First-principles data

1. MnPdP (space group P-62m): HSE06 (remark: not the ground state) net spin moment 1.36 Bohr magnetons per atom
2. orthorhombic TiWPt2Al4 (space group Pmm2): HSE06 computed E_gap 0.00 eV